transition-state theory on r2SCAN+rVV10 predicts that bis(ethylcyclopentadienyl)ruthenium adsorbed on a full inhibitor layer of (dimethylamino)trimethylsilane (bound by SiMe3(NMe2) → SiC5H14N* + ½ H2; 2.0 per nm²) on W(110) (clean surface) (1.48 nm² surface unit cell, gas-phase pressure of 10 Pa) (remark: not checked against measurements; with estimated vibrations) has a log10 of the equilibrium fractional coverage by the intact molecule, ignoring reactions (250 °C) of -8.9.
transition-state theory on ωB97M-V//r2SCAN+rVV10 predicts that Co(CO)3(NO) adsorbed on a-Si₃N₄ surface bearing 4.3 NH₂ groups and 4.3 NH groups per nm² (1.16 nm² surface unit cell, gas-phase pressure of 10 Pa) (remark: not checked against measurements; its electronic state is in doubt; one patch of a glass that a learned potential made; the reference surface relaxed to a lower form; the slab has a lower form) has a log10 of the equilibrium fractional coverage by the intact molecule, ignoring reactions (250 °C) of -8.0.
transition-state theory on ωB97M-V//r2SCAN+rVV10 predicts that bis(ethylcyclopentadienyl)ruthenium adsorbed on a full inhibitor layer of butanethiol (bound by BuSH + OH* → C4H9S* + H2O; 3.3 per nm²), less one molecule per cell, on a-HfO₂ with a surface OH coverage of 6.7 per nm² (1.19 nm² surface unit cell, gas-phase pressure of 10 Pa) (remark: not checked against measurements; one patch of a glass that a learned potential made; with estimated vibrations) has a log10 of the equilibrium fractional coverage by the intact molecule, ignoring reactions (250 °C) of -3.7.
transition-state theory on optB88-vdW//r2SCAN+rVV10 predicts that (1-ethyl-1,4-cyclohexadiene)(ethylbenzene)ruthenium adsorbed on amorphous Al2O3 with 7.2 OH per nm² (1.11 nm² cell, gas at 10 Pa) (remark: not checked against measurements; one patch of a glass that a learned potential made; the slab has a lower form) has a log10 of the equilibrium fractional coverage by the intact molecule, ignoring reactions (250 °C) of -1.9.
transition-state theory on optB88-vdW//r2SCAN+rVV10 gives 1,3-dimethylimidazol-2-ylidene adsorbed on bare Ru(0001) (1.01 nm² cell, gas at 10 Pa) (remark: not checked against measurements) a log10 of the equilibrium fractional coverage by the intact molecule, ignoring reactions (250 °C) of 0.0.
transition-state theory on ωB97M-V//r2SCAN+rVV10 gives RuO4 adsorbed on a-SiO₂ with a surface OH coverage of 4.1 per nm² (1.45 nm² surface unit cell, gas-phase pressure of 10 Pa) (remark: not checked against measurements; one patch of a glass that a learned potential made; the slab has a lower form) a log10 of the equilibrium fractional coverage by the intact molecule, ignoring reactions (250 °C) of -6.1.
transition-state theory on rev-vdW-DF2//r2SCAN+rVV10 predicts that MoO2Cl2 adsorbed on a full inhibitor layer of 2,2,6,6-tetramethyl-3,5-heptanedione (enol) (bound by Hthd → C11H19O2* + ½ H2; 1.3 per nm²), less one molecule per cell, on Mo(110) (clean surface) (1.54 nm² surface unit cell, gas-phase pressure of 10 Pa) (remark: not checked against measurements; with estimated vibrations) has a log10 of the equilibrium fractional coverage by the intact molecule, ignoring reactions (400 °C) of 0.0.
transition-state theory on r2SCAN+rVV10 predicts that MoOCl4 adsorbed on a full inhibitor layer of acetic acid (bound by AcOH → C2H3O2* + ½ H2; 5.6 per nm²), less one molecule per cell, on bare (100) face of TiN (1.78 nm² surface unit cell, gas-phase pressure of 10 Pa) (remark: not checked against measurements; with estimated vibrations) has a log10 of the equilibrium fractional coverage by the intact molecule, ignoring reactions (400 °C) of 0.0.
transition-state theory on optB88-vdW//r2SCAN+rVV10 predicts that HfCl4 adsorbed on a full inhibitor layer of (dimethylamino)trimethylsilane (bound by SiMe3(NMe2) → SiC3H9* + C2H6N*; 1.3 per nm²), less one molecule per cell, on clean C54-TiSi₂(001) (1.57 nm² surface unit cell, gas-phase pressure of 10 Pa) (remark: not checked against measurements; its electronic state is in doubt; the slab has a lower form; with estimated vibrations) has a log10 of the equilibrium fractional coverage by the intact molecule, ignoring reactions (250 °C) of 0.0.
transition-state theory on r2SCAN+rVV10 gives MoCl5 adsorbed on a full inhibitor layer of acetic acid (bound by AcOH + OH* → C2H3O2* + H2O; 4.1 per nm²) on a-TiO₂ with a surface OH coverage of 4.1 per nm² (1.46 nm² surface unit cell, gas-phase pressure of 10 Pa) (remark: not checked against measurements; one patch of a glass that a learned potential made; with estimated vibrations) a log10 of the equilibrium fractional coverage by the intact molecule, ignoring reactions (400 °C) of -6.7.
transition-state theory on r2SCAN+rVV10 gives SiH2I2 adsorbed on a full inhibitor layer of butanethiol (bound by BuSH → C4H9S* + ½ H2; 6.1 per nm²), less one molecule per cell, on Cu(111) (clean surface) (1.48 nm² surface unit cell, gas-phase pressure of 10 Pa) (remark: not checked against measurements; with estimated vibrations) a log10 of the equilibrium fractional coverage by the intact molecule, ignoring reactions (400 °C) of -7.5.
transition-state theory on HSE06-D3(BJ)//r2SCAN+rVV10 gives (ethylcyclopentadienyl)(pyrrolyl)ruthenium adsorbed on a-WO₃ surface (4.1 OH nm⁻²) representing the native oxide of tungsten (1.46 nm² surface unit cell, gas-phase pressure of 10 Pa) (remark: not checked against measurements; one patch of a glass that a learned potential made) a log10 of the equilibrium fractional coverage by the intact molecule, ignoring reactions (250 °C) of -0.6.
transition-state theory on optB88-vdW//r2SCAN+rVV10 gives Mo(C6H6)2 adsorbed on Cu native-oxide surrogate, Cu₂O(100) with 5.6 bridging OH per square nanometer (1.43 nm² surface unit cell, gas-phase pressure of 10 Pa) (remark: not checked against measurements; a structure isn't fully relaxed) a log10 of the equilibrium fractional coverage by the intact molecule, ignoring reactions (250 °C) of -4.4.
transition-state theory on r2SCAN+rVV10 gives bis(ethylcyclopentadienyl)ruthenium adsorbed on a full inhibitor layer of butanal (bound by butanal + H* → C4H9O*; 3.0 per nm²) on hydroxylated m-ZrO₂(1̄11) surface (4.5 bridging OH/nm²) (1.33 nm² surface unit cell, gas-phase pressure of 10 Pa) (remark: not checked against measurements; with estimated vibrations) a log10 of the equilibrium fractional coverage by the intact molecule, ignoring reactions (250 °C) of -8.2.